First-principles data

DFT (PBE) run on trigonal Sc₂InN₃ (#164), at 3 GPa finished: hole mass (harmonic mean over directions) = 0.408 m_e
DFT (r2SCAN) run on rhombohedral CdBe₄S₃Se₂ (#160) finished: formation energy = -0.97 eV/atom
RPBE run on tetragonal LaBiAl₂O₆ (#123) finished: electron effective mass = 0.42 m_e
DFT (PBE) run on Ta2O5 (Pmmn), at 3 GPa finished: theoretical band gap = 2.19 eV [observed: Ta2O5 (phase not stated) at ambient pressure: band gap = 3.9 eV]
DFT (LDA) run on SnGeSeTe (Pmn21), +3% biaxial strain in the (010) plane finished: theoretical smallest direct gap = 0.557 eV
hybrid DFT (HSE06) run on orthorhombic Ag₂HfMoF₁₂ (#65) (remark: doubtful: the step to a band edge, which was taken from another method's bands, may not hold here) finished: theoretical smallest direct gap = 0.762 eV
DFT (PBE) run on trigonal CdHgZnS₃ (#156) (remark: without LO-TO splitting) finished: highest zone-center phonon = 306 cm-1
DFT (PBEsol) run on BaPbTi2O6 (Pmm2), -2% uniaxial strain along [001] (remark: doubtful) finished: electron effective mass = 0.67 m_e
DFT (LDA) run on cubic Mo₆AlSn (#200) finished: volume = 15.3 Å³/atom
GW (G₀W₀@PBE) run on cubic hafnia finished: theoretical band gap = 5.20 eV [observed: HfO2 (phase not stated): band gap = 5.68 eV]
SCAN run on WP2 (C2/m), +2.4% uniaxial strain along [001] finished: density of states within about 0.2 eV of the Fermi level = 0.222 states/eV per atom
MACE-MPA-0 (machine-learned potential) run on ZrCr4N5 (R-3m) finished: lowest optical phonon at the zone centre (negative if imaginary) = 74.70 cm⁻¹
DFT (PBEsol) run on tetragonal AgTlSe₂ (#141) finished: density of states within about 0.2 eV of the Fermi level = 0.557 states/eV per atom, energy relative to the P3m1 structure = -24.27 meV/atom
MACE-MPA-0+D3(BJ) (machine-learned potential) run on cristobalite-like boron phosphate, +0.75% biaxial strain in the (001) plane (remark: without LO-TO splitting) finished: highest zone-center phonon = 1084 cm-1
DFT (PBEsol) run on delafossite cuprous aluminate (#166), -0.8% biaxial strain in the (0001) plane finished: lattice constant a = 2.828 Å, lattice constant c = 16.97 Å, density = 5.193 g/cm³, mean distance to the nearest neighbour = 1.867 Å, shortest distance from Al to its first shell of neighbours = 1.900 Å, longest distance from Al to its first shell of neighbours = 1.900 Å [observed: unstrained CuAlO2 (delafossite, R-3m): a = 2.857, c = 16.939 Å; unstrained CuAlO2 (rhombohedral, R-3m): density = 5.104 g/cm³ (X-ray)]
SevenNet-l3i5 (machine-learned potential) run on tetragonal Mn₂CoFe (#123) (remark: doubtful: it relaxed to a cell whose proportions differ from the given one's by over 8%) finished: volume = 10.5 Å³/atom